Simulation summary

transition-state theory on optB88-vdW//r2SCAN+rVV10 (no better than guessing on published processes) gives the initial uptake of tetrakis(ethylmethylamido)hafnium with no inhibitor on bare copper(111) versus amorphous SiO2, OH coverage 4.1 nm⁻² (precursor at 10 Pa) (remark: r2SCAN+rVV10 missed its lab check on sticking probabilities; first steps on ideal surfaces, not a film's selectivity; one patch of a glass that a learned potential made; the slab has a lower form; this approach missed its lab check on selectivity; uptake on Cu(111) may be too high; uptake on SiO2 may be too high) a log10 of the ratio of the uptake rate on Cu(111) to that on SiO2 at 150 °C of 0.0, a log10 of the ratio of the uptake rate on Cu(111) to that on SiO2 at 250 °C of 0.0 and a log10 of the ratio of the uptake rate on Cu(111) to that on SiO2 at 350 °C of -0.3.